Simulation summary

r2SCAN run on β-Si₃N₄, interstitial Pt atom (Ptᵢ), charge state 0 (remark: such values missed their lab check) finished: initial-state N 1s core-level binding-energy shift relative to the perfect crystal, averaged over 3 atoms 2.4 Å from the defect center = 0.76 eV, initial-state N 1s core-level binding-energy shift relative to the perfect crystal, averaged over 6 atoms 2.9 Å from the defect center = 0.04 eV